First-principles data

RPBE on r²SCAN+rVV10 geometries run on wurtzite AlN(0001) film sandwiched between two Mo(110) electrodes under short-circuit boundary conditions, thickness 10 cation planes, bcc-Mo strained in plane to the ferroelectric, atomically sharp interfaces, monodomain (remark: the same calculation in HSE06 missed its lab check) finished: electron barrier height for polarization directed away from the interface = 1.92 eV, n-type SBH (polarization into the interface) = 2.54 eV, depth of the valence-band maximum below the electrode Fermi level (P away from the interface) = 2.43 eV, p-type SBH (polarization into the interface) = 1.81 eV